Calculated properties

Compound	Symmetry	Functional	ΔHf [eV/atom]
MgGeP2	P-4m2	DFT (r2SCAN)	-0.33
Mn2In2O7	Fd-3m	r2SCAN+U	-1.91
KTl2Bi	Fm-3m	DFT (r2SCAN)	-0.25
BeSbBr4	P-42c	r2SCAN+rVV10	-0.81
Li7N2H	P-6m2	DFT (r2SCAN)	-0.39
Bi2Pb2RaSb2	R-3m	r2SCAN+rVV10	-0.38
Sc2B2Cl	P63/mmc	r2SCAN+rVV10	-1.26
MnPbLi2F6	R3	r2SCAN+U	-2.89
PtCs2	P-3m1	HSE06+D3	0.10
Li11Si6As5Te22	C2	r2SCAN+rVV10	-0.43
Li2Mg2HgCd5	Amm2	DFT (r2SCAN)	-0.19
TiBaLi2O4	I-42m	DFT (r2SCAN)	-2.87
TlTe2	I4/mmm	DFT (r2SCAN)	-0.15
CoSCl8	I212121	DFT (r2SCAN)	-0.44
LiH2Cl3	C2/c	DFT (r2SCAN)	-1.03
ZnNiLa2I	P-6m2	r2SCAN+rVV10	-0.79